First-principles data

Ca2NaO10RbRe2 (P4/nmm) | DFT (r2SCAN) | volume: 17.4 Å³/atom
MoPoTe (P63mc) | optB86b-vdW | formation energy: -0.10 eV/atom
V2AlC MAX phase (P63/mmc) | DFT (r2SCAN) | density: 4.95 g/cm³ | energy above competing phases: -43 meV/atom | cohesive energy: 5.73 eV/atom | states at Fermi level: 0.59 per eV per atom; vs experiment: density 4.8 g/cm³ (211 MAX phase)
CsH2Sb (Amm2) | hybrid DFT (HSE06) | computed least direct gap: 1.91 eV | computed band gap with spin-orbit coupling: 1.42 eV
ScSi2Y2 (P4/mbm) | DFT (r2SCAN) | bulk modulus: 86 GPa
half-Heusler AsHfIr (F-43m) | DFT (r2SCAN) | bulk modulus: 175 GPa
Cl3GaSe8Ti4 (P3m1) | r²SCAN+rVV10 | volume: 25.2 Å³/atom
(10-12) AlCo3Sc2 surface (P63/mmc) | DFT (r2SCAN) | work function: 3.35 eV
Ac2GeMgO6 (R-3) | SCAN | density: 8.81 g/cm³
CuSiTi (P4/nmm) | DFT (LDA) | formation energy: -0.60 eV/atom
Ge4InKS4Se6 (C2221) | hybrid DFT (HSE06) | computed least direct gap: 2.89 eV | computed band gap with spin-orbit coupling: 2.81 eV
K3Sc3Se4Te2 (P-3m1) | r²SCAN+rVV10 | bulk modulus: 42 GPa